Calculated properties

PBEsol on rescaled r²SCAN geometries run on Pt (platinum) (Fm-3m), vacancy-trapped helium (remark: not checked against measurements; run without spin, though r2SCAN would give the crystal moments) finished: base-10 logarithm of the number of vacancies per host atom needed to bind half of the helium atoms at 100 °C = -52.0, base-10 logarithm of the number of vacancies per host atom needed to bind half of the helium atoms at 400 °C = -28.5, base-10 logarithm of the number of vacancies per host atom needed to bind half of the helium atoms at 800 °C = -17.7
r²SCAN+rVV10 on rescaled r²SCAN geometries run on CoAl (cobalt aluminide) (Pm-3m), bound He–vacancy pair, with the vacancy on the Al site, (remark: not checked against measurements; run without spin, though r2SCAN would give the crystal moments) finished: base-10 logarithm of the number of vacancies per host atom needed to bind half of the helium atoms at 100 °C = -52.1, base-10 logarithm of the number of vacancies per host atom needed to bind half of the helium atoms at 400 °C = -28.8, base-10 logarithm of the number of vacancies per host atom needed to bind half of the helium atoms at 800 °C = -18.0
r²SCAN+rVV10 on rescaled r²SCAN geometries run on TiSi2 (titanium disilicide) (Cmcm), bound He–vacancy pair, with the vacancy on the Si site,, lowest-energy Si site (remark: not checked against measurements) finished: base-10 logarithm of the number of vacancies per host atom needed to bind half of the helium atoms at 100 °C = -33.7, base-10 logarithm of the number of vacancies per host atom needed to bind half of the helium atoms at 400 °C = -19.2, base-10 logarithm of the number of vacancies per host atom needed to bind half of the helium atoms at 800 °C = -12.5
r²SCAN+rVV10 on rescaled r²SCAN geometries run on TaN (tantalum nitride) (P-62m), bound He–vacancy pair, with the vacancy on the Ta site,, lowest-energy Ta site (remark: not checked against measurements) finished: base-10 logarithm of the number of vacancies per host atom needed to bind half of the helium atoms at 100 °C = -55.3, base-10 logarithm of the number of vacancies per host atom needed to bind half of the helium atoms at 400 °C = -30.7, base-10 logarithm of the number of vacancies per host atom needed to bind half of the helium atoms at 800 °C = -19.3
PBEsol on rescaled r²SCAN geometries run on Ni2Si (dinickel silicide) (Pnma), bound He–vacancy pair, with the vacancy on the Si site, (remark: not checked against measurements) finished: base-10 logarithm of the number of vacancies per host atom needed to bind half of the helium atoms at 100 °C = -37.2, base-10 logarithm of the number of vacancies per host atom needed to bind half of the helium atoms at 400 °C = -21.0, base-10 logarithm of the number of vacancies per host atom needed to bind half of the helium atoms at 800 °C = -13.5